At the PBEsol level, Cd2 Mg1 O4 Zn1 (space group Cmmm) (remark: doubtful: the cell and its end members may not have kept one structure) shows an energy of mixing from Cd3ZnO4 and Mg3ZnO4 in the Cmmm structure of 88.68 meV/atom.